Simulation summary

Crystal	System	Method	Remark	Isotropic ²³Na hyperfine coupling a [MHz]	Axial ²³Na hyperfine coupling b (A∥ = a + 2b) [MHz]
low quartz (SiO₂)	Naᵢ-S_O pair, charge 0, spin 1/2, about C1 symmetry, nucleus: Na with 5 O at 2.17 to 2.59 Å and 1 S at 2.69 Å, part of the defect, 2.85 Å from the atom with the most spin	PBEsol on HSE06 geometries	the isotropic part lacks core polarization	7.62	0.37